Calculated properties

We ran DFT (r2SCAN) on Sc2Au2Tl (space group P4/mbm) and found that its heat of formation is -0.7 eV per atom.

We ran hybrid DFT (HSE06) on LaAuO$_{3}$ (space group No. 15) and found that its heat of formation is -1.9 eV per atom.

When NiWO4 (P2/c) is measured, the formation enthalpy is -1128.8 kJ/mol, or -1.9499 eV/atom (monoclinic, 298 K). When wolframite nickel(II) tungstate is calculated with r2SCAN+U, the heat of formation is -1.9 eV per atom.

When LiSr2In (space group Fm-3m) is calculated with DFT (r2SCAN), the heat of formation is -0.3 eV per atom.

In the lab, NiS (trigonal, R3m) shows a formation enthalpy of -83 kJ/mol (298 K). When NiS (space group F-43m) is calculated with DFT (r2SCAN), the heat of formation is -0.4 eV per atom.

When Cs2KAs (space group P4/nmm) is calculated with r2SCAN+rVV10, the heat of formation is -0.5 eV per atom.

When Li2AgAsSe4 (space group I-42m) is calculated with DFT (PBEsol), the heat of formation is -0.5 eV per atom.

We ran r2SCAN+D4 on Ge$_{3}$As$_{2}$Te$_{3}$ (space group No. 160) and found that its heat of formation is 0.1 eV per atom.

We ran r2SCAN+rVV10 on RhTeCl (space group No. 194) and found that its heat of formation is -0.7 eV per atom.

When NbV$_{2}$B$_{6}$ (space group No. 191) is calculated with DFT (PBE), the heat of formation is -0.7 eV per atom.

When magnesium orthostannate (space group No. 91) is calculated with DFT (r2SCAN), the heat of formation is -2.5 eV per atom.

When LiEu$_{3}$N$_{2}$ (space group No. 166) is calculated with DFT (r2SCAN), the heat of formation is -0.9 eV per atom.

We ran r2SCAN+U on BaMn2CmO6 (space group P4/mmm) and found that its heat of formation is -2.7 eV per atom.

When ErMg$_{3}$ (space group No. 225) is calculated with DFT (PBE), the heat of formation is -0.1 eV per atom.

We ran r2SCAN+U on CoAl$_{3}$O$_{6}$ (space group No. 146) and found that its heat of formation is -2.8 eV per atom.

When Fe$_{5}$HfS$_{8}$ (space group No. 166) is calculated with DFT (r2SCAN), the heat of formation is -0.8 eV per atom.